First-principles data

1. chalcopyrite CuGaTe2 (I-42d): r2SCAN ΔE_f -0.35 eV per atom [lab value: formation enthalpy -168.2 kJ/mol]
2. C1 Ga1 Hf2 (R-3m, No. 166): r2SCAN ΔE_f -0.85 eV per atom
3. C1 Ge1 Pb2 (R3m, No. 160): mBEEF (remark: doubtful: it includes the strain energy of another functional's geometry) ΔE_f 0.95 eV per atom
4. Ag1 In1 Sb1 (Ima2, No. 46): AM05 (remark: doubtful: it includes the strain energy of another functional's geometry) ΔE_f 0.02 eV per atom
5. Cu4Zn2Sn2SeS7 (Pm): PET-MAD-S 1.6+D3(BJ) (machine-learned potential) ΔE_f -0.61 eV per atom
6. Pt3 Sc2 Zn1 (P-3m1, No. 164): rev-vdW-DF2 (remark: doubtful: it includes the strain energy of another functional's geometry) ΔE_f -1.04 eV per atom
7. Pd1 Si2 Zr2 (Immm, No. 71): RPA@r²SCAN ΔE_f -0.93 eV per atom
8. As1 Ca1 P1 Pd2 (I4mm, No. 107): RPA@r²SCAN ΔE_f -0.78 eV per atom
9. As2 Cd3 O8 (P-1, No. 2): MS0 (remark: doubtful: it includes the strain energy of another functional's geometry) ΔE_f -1.34 eV per atom [lab value: As2 Cd3 O8 (phase not stated): formation enthalpy -1934.3 kJ/mol (298.15 K)]
10. ordered InAs0.75P0.25 (Cm, No. 8): PET-MAD-S 1.6 (machine-learned potential) ΔE_f -0.37 eV per atom
11. ordered LaIn0.5Ga0.5 (P4/mmm, No. 123): PBEsol ΔE_f -0.54 eV per atom
12. ordered Rb0.5K0.5HI2 (I222, No. 23): MACE-MPA-0 (machine-learned potential) ΔE_f -0.89 eV per atom
13. ordered Hg0.25Zn0.75S0.75Se0.25 (R3m, No. 160): BEEF-vdW ΔE_f -0.62 eV per atom
14. Al4 Au5 Hf1 (P4/mmm, No. 123): LDA (remark: doubtful: it includes the strain energy of another functional's geometry) ΔE_f -0.40 eV per atom
15. ordered Cd0.5Hg0.5S (I-42d, No. 122): PBEsol+D3(BJ) ΔE_f -0.47 eV per atom
16. Co2 Nb1 Zr2 (Immm, No. 71): rVV10 (remark: doubtful: it includes the strain energy of another functional's geometry) ΔE_f -0.24 eV per atom
17. Pt3 Ta1 (Pm-3m, No. 221): RPA@r²SCAN ΔE_f -0.56 eV per atom
18. C1 Sn3 (P63mc, No. 186): PBEsol ΔE_f 0.53 eV per atom
19. Nb4CuAl (I422): SevenNet-0 (machine-learned potential) ΔE_f -0.07 eV per atom
20. Mg1 Se2 Sn1 (R-3m, No. 166): PBEsol ΔE_f -0.80 eV per atom
21. Al2 N1 P1 (P-4m2, No. 115): r2SCAN ΔE_f -0.87 eV per atom
22. WPt2Se4Te2 (C2/m): optPBE-vdW ΔE_f -0.15 eV per atom
23. F1 H1 K1 (C2/m, No. 12): HSE06 (remark: doubtful: it includes the strain energy of another functional's geometry) ΔE_f -1.82 eV per atom
24. Au3Cu2 (C2/m): rev-vdW-DF2 (remark: doubtful: it includes the strain energy of another functional's geometry) ΔE_f -0.03 eV per atom